DFT results

With r²SCAN, we obtain for Sc2BiO2 (#139) a volume of 17.1 Å³ per atom.